Simulation summary

ωB97X-D3(BJ) gives the oxidative addition (OA) saddle point of the gas-phase reaction RhCl(CO) + CH$_3$CH$_2$I → Rh(C$_2$H$_5$)ClI(CO) (singlet pathway) a magnitude of the imaginary frequency of 307 cm-1, a Rh-C distance (additional bond between the two reactants) of 2.45 Å, a Rh-C Mayer bond order (additional bond between the two reactants) of 0.16, a Rh-H distance (additional bond between the two reactants) of 1.96 Å, a Rh-H Mayer bond order (additional bond between the two reactants) of 0.14 and a total Hirshfeld charge on the first reactant's atoms of -0.20 e.